| Compound | Space group | Case | Functional | Remark | Result | measured |
|---|---|---|---|---|---|---|
| monoclinic Rh-Pt-Ga compound Rh3PtGa2 | P2/m | neutral missing Pt atom, simulation box of 24 atoms | PBEsol | - | density of states within about 0.4 eV of the Fermi energy 0.754 states/eV per atom | - |
| cubic Cs2NaCrF6 (cesium sodium chromium fluoride) | Fm-3m | - | LDA+U | - | largest local magnetic moment (spin contribution) 2.526 μB | - |
| tetragonal Ni6SnTeSe(100) surface | I4mm | 5.6 Å thin film | HSE06 | doubtful: it includes the strain energy of another functional's geometry | surface energy 0.92 J m⁻² | - |
| monoclinic W-Ni-Ir-Co compound W2NiIr3Co2 | Pm | - | AM05 | doubtful: it includes the strain energy of another functional's geometry | mixing enthalpy with respect to Ama2 WIr2Co and Ama2 WNi2Co 11.15 meV/atom | - |
| trigonal Li2NbF6 (lithium niobium fluoride) | P-31m | (10-10)-oriented surface, 4.3 Å thin film | r²SCAN | - | calculated band-gap energy 0.00 eV | - |
| cubic La-Ru-Pd compound La2RuPd(110) surface | Fm-3m | 7.5 Å thin film | PBEsol | - | vacuum work function 3.22 eV | - |
| monoclinic Ga2Ti2O7 (gallium titanium oxide) | P21/c | Al on the Ga site, 1 out of 8 | PBEsol | doubtful: the cell isn't fully relaxed | energy of substitution -2.77 eV | - |
| trigonal Sn5Ge7 (tin germanide) | P3 | In on the Ge site (next to 4 Sn), 1 out of 21 | PBEsol | - | density of states within about 0.4 eV of the Fermi energy 0.156 states/eV per atom | - |
| IrCo2 | P-6m2 | (11-20) surface, 6.5 Å film | HISS | not the ground state; doubtful: it includes the strain energy of another functional's geometry | surface energy 1.84 J m⁻² | - |
| tetragonal Ba-Ca-Mg compound BaCa2Mg(110) surface | P4mm | 8.7 Å thin film | optPBE-vdW | doubtful: it includes the strain energy of another functional's geometry | surface energy 0.48 J m⁻² | - |
| monoclinic BiAs7Se12 | Pm | - | r²SCAN | - | V/N 26.9 Å³/atom | - |
| tetragonal Hf-Co-Al compound HfCoAl5 | P4/mmm | neutral missing Hf atom, 28-atom supercell, elemental reference states | PBEsol | - | E_f 1.74 eV | - |
| hexagonal BaPd6Ge4 (barium palladium germanide) | P-6m2 | neutral missing Ge atom (9-fold site), 33-atom supercell, elemental reference states | HSE06 | doubtful: it includes the strain energy of another functional's geometry | E_f 1.96 eV | - |
| tetragonal Cd2OTe(110) surface | I-42d | 6.1 Å thin film | r²SCAN | - | conduction band minimum below the vacuum level 4.24 eV | - |
| HP3-SiS2 | - | - | PBEsol | - | elastic constant C44 32.52 GPa; ν (Hill average) 0.212; aggregate compressional wave velocity V_P 4.744 km/s; v_t (polycrystal) 2.868 km/s; Debye temperature Θ_D from the average sound velocity 338.5 K | - |
| CaMgS2 (calcium magnesium sulfide) | - | (001) surface slab, thickness ≈ 8 Å, indices referred to the ordered cell | r²SCAN | - | conduction band minimum below the vacuum level 1.61 eV | - |
| Lu2MoO6 | I-42m | (101) surface, 7.7 Å film | r2SCAN+rVV10 | - | conduction band minimum below the vacuum level 3.15 eV | - |
| triclinic TiNb2As (titanium niobium arsenide) | P1 | neutral missing Nb atom (14-fold site), 32-atom supercell, elemental reference states | r²SCAN | - | E_f 3.04 eV | - |
| ZrPbO4 | I41md | (110) surface, 7.4 Å film | HSE06 | - | mean NN distance 2.029 Å; separation of the film's two opposite outermost atomic planes 6.980 Å; minimum distance between any two atoms 1.973 Å | - |
| monoclinic Ca-La-Cu-Ga compound Ca2LaCu4Ga2 | C2/m | neutral missing Ca atom, simulation box of 27 atoms | r2SCAN+rVV10 | - | density of states within about 0.4 eV of the Fermi energy 0.536 states/eV per atom | - |
| monoclinic V-Mo compound V5Mo(110) surface | C2/m | 11.0 Å thin film | r2SCAN+rVV10 | - | surface energy 3.33 J m⁻² | - |
| hexagonal Nb | P63/mmc | - | r2SCAN+rVV10 | - | density of states within about 0.4 eV of the Fermi energy 0.788 states/eV per atom | - |
| trigonal Ru-Co compound Ru5Co3 | P3m1 | - | HSE06 | - | density of states within about 0.4 eV of the Fermi energy 0.571 states/eV per atom; spin polarization around the Fermi energy -16.13 %; largest local magnetic moment (spin contribution) 2.171 μB | - |
| D022 TaAl3 | - | Ti on the Al site (site 1 of 2), 1 out of 27 | r²SCAN | - | a 3.855 Å; lattice parameter c 8.472 Å; average bond length at the dopant site (12 nearest neighbors) 2.827 Å; atomic volume change ΔΩ/Ω_0 0.618 % | - |
| tetragonal SrMg2PtSi (strontium magnesium platinum silicide) | I4mm | (100)-oriented surface, 11.0 Å thin film | PBEsol | - | calculated band-gap energy 0.00 eV | - |
| monoclinic SnBiSbTe4 | P2/m | 2D form, thickness 1 layer | LAK | - | calculated direct gap E_g,dir 0.812 eV | - |
| monoclinic RuP4 | - | - | GW (G0W0@r2SCAN) | - | calculated band-gap energy 1.05 eV | band gap = 0.38 eV (r, CdP4 type, powder, 300 to 500 K, thermal gap, twice the resistivity activation energy, resistivity vs temperature) |
| Sr3VN3 | Cmcm | neutral N interstitial, 28-atom cell | r²SCAN | - | cell spin magnetic moment 1 μB | - |
| Nb3Rh | Pm-3n | Zr substituting for Nb, 1 in 24 | PBEsol | - | energy of substitution -0.07 eV | - |
| inverse Heusler Mn2CoAl | - | - | PBEsol+DMFT | - | largest lasting magnetic moment of any d shell in the paramagnetic regime 2.374 μB; largest instantaneous d-shell magnetic moment 2.844 μB | - |
| monoclinic Cd5SSe2Te2 | Cm | - | PBEsol+D3 | - | electron band mass 0.06 m0 | - |
| cubic Ti4CO3 | Pm-3m | - | WC | - | V/N 9.6 Å³/atom | - |